r²SCAN gives strontium bromide (SrBr2) (#136) a relative total energy ΔE of the fluorite-type phase of -18 meV atom⁻¹.
r2SCAN+rVV10 gives HgNiSe2 (#164) a mean atomic volume of 21.2 Å^3/atom.